formula; space group; case; theory; result; experimental value
AgMoRu5W; Amm2; -; DFT-r2SCAN; "length of lattice vector a 4.377 Å; cell parameter along the b axis 5.529 Å; cell length c 9.467 Å; density 12.94 g cm⁻³; ⟨d_NN⟩ 2.674 Å"; -
NiPt2Ru3; P4/mmm; -; DFT-r2SCAN; "length of lattice vector a 2.686 Å; cell length c 11.30 Å; density 15.32 g cm⁻³; ⟨d_NN⟩ 2.611 Å; smallest first-neighbour distance of platinum 2.686 Å; longest center-to-vertex distance in the Pt coordination polyhedron 2.756 Å"; -
Cs2TaOBrCl4; I4mm; -; DFT-r2SCAN; "length of lattice vector a 7.241 Å; cell length c 10.89 Å; density 3.980 g cm⁻³; ⟨d_NN⟩ 2.577 Å"; -
Br2FrTl; R-3m; -; DFT-r2SCAN; "length of lattice vector a 4.985 Å; cell length c 24.53 Å; density 5.540 g cm⁻³; ⟨d_NN⟩ 3.465 Å; average distance between Br and its 6 nearest neighbours 3.536 Å"; -
Ge2Si5C; Pmm2; -; DFT-PBEsol; "length of lattice vector a 3.698 Å; cell parameter along the b axis 7.413 Å; cell length c 5.219 Å; density 3.455 g cm⁻³; ⟨d_NN⟩ 2.155 Å"; -
K2Li2SSe; P4mm; -; DFT-r2SCAN; "length of lattice vector a 4.403 Å; cell length c 7.099 Å; density 2.451 g cm⁻³; ⟨d_NN⟩ 2.796 Å; average distance between Li and its 4 nearest neighbours 2.583 Å"; -
anhydrous magnesium sulfate; I-4; -1% uniaxial strain along [001]; DFT-HSE06; "length of lattice vector a 5.271 Å; cell length c 7.577 Å; density 1.898 g cm⁻³; ⟨d_NN⟩ 1.536 Å; smallest first-neighbour distance of oxygen 1.458 Å; longest center-to-vertex distance in the O coordination polyhedron 1.458 Å"; unstrained MgSO4 (Cmcm): density 2.93 g/cm³
ScGa2Al2N5; R3m; -; DFT-HSE06; "length of lattice vector a 3.189 Å; cell length c 39.37 Å; density 4.430 g cm⁻³; ⟨d_NN⟩ 1.931 Å; smallest first-neighbour distance of nitrogen 1.885 Å; longest center-to-vertex distance in the N coordination polyhedron 2.123 Å"; -